DFT results

[HSE06] wurtzite Zn0.67Mg0.33O with 8.33% Na on the cation sublattice compensated by V_O on 4.17% of O sites, zero stress, one Zn28Mg16Na4O46 special quasirandom structure (SQS) (remark: the same calculation in r2SCAN+rVV10 missed its lab check): in-plane optical dielectric constant (perpendicular to c) = 3.22, ion-clamped dielectric constant parallel to c = 3.27
[r2SCAN] wurtzite AlN with Sr on 25% of the cation sites and Ge on 25% of the cation sites, stress-free, one quasi-random Al24Sr12Ge12N48 cell (remark: the same calculation in r2SCAN+rVV10 missed its lab check): in-plane optical dielectric constant (perpendicular to c) = 5.13, ion-clamped dielectric constant parallel to c = 5.21
[LDA] wurtzite ZnO with Na on 8.33% of the cation sites and Sc on 8.33% of the cation sites, stress-free, one quasi-random Zn40Na4Sc4O48 cell (remark: the same calculation in r2SCAN+rVV10 missed its lab check): in-plane optical dielectric constant (perpendicular to c) = 4.59, ion-clamped dielectric constant parallel to c = 4.65
[LDA] wurtzite GaN with Mg on 16.7% of the cation sites and Sn on 16.7% of the cation sites, stress-free, one quasi-random Ga32Mg8Sn8N48 cell (remark: the same calculation in r2SCAN+rVV10 missed its lab check): in-plane optical dielectric constant (perpendicular to c) = 6.15, ion-clamped dielectric constant parallel to c = 6.39
[HSE06] wurtzite ZnO with Mn on 4.17% of the cation sites, stress-free, one quasi-random Zn46Mn2O48 cell (remark: the same calculation in r2SCAN+rVV10 missed its lab check): in-plane optical dielectric constant (perpendicular to c) = 3.74, ion-clamped dielectric constant parallel to c = 3.79
[PBEsol] wurtzite GaN with Li on 8.33% of the cation sites and Zr on 16.7% of the cation sites, stress-free, one quasi-random Ga36Zr8Li4N48 cell (remark: the same calculation in r2SCAN+rVV10 missed its lab check): in-plane optical dielectric constant (perpendicular to c) = 6.38, ion-clamped dielectric constant parallel to c = 6.57
[PBEsol] w-Zn0.67Mg0.33O with 8.33% S on the anion sublattice, zero stress, one Zn32Mg16O44S4 special quasirandom structure (SQS) (remark: the same calculation in r2SCAN+rVV10 missed its lab check): in-plane optical dielectric constant (perpendicular to c) = 4.29, ion-clamped dielectric constant parallel to c = 4.43